Calculated properties

Task: estimate the r2SCAN meta-GGA result for NbCoAuZn (P4mm).
Answer: magnetic moment per atom 0.00 μB/atom

Q: What does r2SCAN meta-GGA give for Zr5Bi3S (P63/mcm)?
A: The average Bader volume of Zr is 17.1 Å^3, the average Bader volume of Bi is 31.3 Å^3 and the average Bader volume of S is 20.0 Å^3.

Q: What does r2SCAN+U+rVV10 give for orthorhombic Cs2CoAuI6 (Fmmm, No. 69)?
A: The average net Bader charge per Cs atom is 0.84 e, the average net Bader charge per Co atom is 0.79 e, the average net Bader charge per Au atom is 0.13 e and the average net Bader charge per I atom is -0.43 e.

Q: What does r2SCAN shifted to the HSE06 gap give for tetragonal lithium titanosilicate (P4/nmm, No. 129)?
A: The refractive index for 589 nm light polarised normal to the c axis is 1.80 and the refractive index nc at 589 nm is 1.89.

Q: What does r2SCAN meta-GGA give for rhombohedral Y6SbO12 (R-3, No. 148)?
A: The magnetic moment per atom is 0.05 μB/atom.

Q: What does r2SCAN+rVV10 give for triclinic C14H19NO3S (P-1, No. 2)?
A: The electron effective mass in a direction tilted 29 degrees from the a axis is 9.9 mₑ, the electron effective mass at 11° from [101] is 12 mₑ and the me* at 5° from b is 42 mₑ.

Task: estimate the r2SCAN meta-GGA result for orthorhombic Ca2Pd5Zn5 (Pmmm, No. 47).
Answer: B0 102 GPa

Task: estimate the r2SCAN meta-GGA result for BaZr2F10 (C2/c).
Answer: stiffness coefficient c44 10.0 GPa, stiffness coefficient c55 47.0 GPa, stiffness coefficient c66 18.5 GPa, stiffness coefficient c15 -10.0 GPa, stiffness coefficient c25 -5.3 GPa and stiffness coefficient c35 -9.7 GPa

Task: estimate the r2SCAN meta-GGA result for the 193Ir Mössbauer parameters of orthorhombic La3Ir (Pnma, No. 62).
Answer: Ir isomer shift relative to Ir metal 2.86 mm/s

Task: estimate the r2SCAN+rVV10 result for Rb2MnPu2Se6 (C2/m).
Answer: formation energy per atom -1.46 eV atom⁻¹

Q: What does r2SCAN+rVV10 give for orthorhombic C2H2AgClN2S2 (P2_12_12_1, No. 19)?
A: The calculated bandgap energy is 2.63 eV.

Q: What does r2SCAN meta-GGA give for rhombohedral Rb6PbF12 (R-3, No. 148)?
A: The average net Bader charge per Rb atom is 0.91 e, the average net Bader charge per Pb atom is 2.48 e and the average net Bader charge per F atom is -0.66 e.

Task: estimate the r2SCAN meta-GGA result for cubic MgPdPtAl (F-43m, No. 216).
Answer: formation energy per atom -0.93 eV atom⁻¹

Task: estimate the r2SCAN meta-GGA result for Sr3Ag4Au4 (Immm).
Answer: bulk resistivity times mean free path along the axis where the product is largest 34.8 ×10⁻¹⁶ Ω m²

Q: What does r2SCAN+rVV10 give for tetragonal La2Sc2CBi2 (I4/mmm, No. 139)?
A: The main component Vzz of the EFG tensor at La is -8.32 ×10²¹ V/m², the (Vxx − Vyy)/Vzz at the La site is 0.00, the abs(CQ) for La is 41.5 MHz, the highest ν_NQR(La) is 8.88 MHz, the main component Vzz of the EFG tensor at Sc is -10.4 ×10²¹ V/m² and the (Vxx − Vyy)/Vzz at the Sc site is 0.12.

Task: estimate the r2SCAN meta-GGA result for orthorhombic Mo2Ni3Pt3 (Immm, No. 71).
Answer: average Bader volume of Mo 12.9 Å^3, average Bader volume of Ni 10.6 Å^3 and average Bader volume of Pt 17.0 Å^3